According to hybrid DFT (HSE06), the Au_V defect in orthorhombic NbO₅V (space group Pnma, orthorhombic) (1 in 4) (remark: doubtful: the moment doesn't fit the electron count, so bands are partly filled on this k-mesh) has a theoretical occupied-unoccupied gap of 0.000 eV, a net spin magnetic moment per cell of 1 Bohr magnetons and a largest local spin magnetic moment μ_spin of 0.422 Bohr magnetons.

According to r2SCAN+SOC, tetragonal Cu₅Rh (space group P4/mmm, tetragonal) has an electronic density of states near the Fermi level (within about 0.2 eV) of 0.616 states/eV per atom.

At the DFT (r2SCAN) level, Cr4AgZnSe8 (space group F-43m) shows a formation energy per atom of -0.8 eV atom⁻¹.

At the revTPSS level, tetragonal GeO₄Si (space group P4̄2₁m, tetragonal) (remark: doubtful: it includes the strain energy of another functional's geometry) shows a formation energy per atom of -2.2 eV atom⁻¹.

According to hybrid DFT (HSE06), a thin film exposing the (001) face of Cd₄MgO₅ (about 9 Å thick, with Zn for the outermost Cd) has an ionisation energy of 6.4 eV.

At the DFT (r2SCAN) level, the (100) face of orthorhombic AsBaF (space group Cmcm, orthorhombic) (8.9 Å film) shows a specific surface energy of 0.7 J/m^2.

According to hybrid DFT (HSE06), the (100) face of tetragonal Heusler FeRh₂Sn (4.1 Å film) has a net magnetic moment μ of 1.2 μB per atom.

At the DFT-LDA level, a two-dimensional crystal of GaRhSe₃ shows an ionisation energy of 5.7 eV.

At the DFT (PBEsol) level, the (110) surface of Sc5RuAu4 (space group P4/mmm) (9.3 Å film) shows an electron work function of 3.8 eV.

At the DFT-LDA level, tetragonal P₂Ru₄Y (space group P4₂/mnm, tetragonal) shows a theoretical Eg of 0.0 eV.

According to DFT (PBEsol), Cu substituting for Cr in Cr2Mn3Al (space group P4/mmm) (1 in 8) has an electronic density of states near the Fermi level (within about 0.4 eV) of 0.904 states/eV per atom, a spin polarization ratio near the Fermi energy of -15.50 %, a net spin magnetic moment per cell of 3.816 Bohr magnetons and a largest local spin magnetic moment μ_spin of 0.797 Bohr magnetons.

At the PBEsol+SOC level, the neutral v_O defect in trigonal O₆OsSr₂ (space group P3̄, trigonal) (27-atom cell) (remark: doubtful: the moment doesn't fit the electron count, so bands are partly filled on this k-mesh) shows a net spin magnetic moment per cell of 0.913 Bohr magnetons, a largest local spin magnetic moment μ_spin of 0.297 Bohr magnetons and a maximum absolute local orbital moment of 0.043 Bohr magnetons.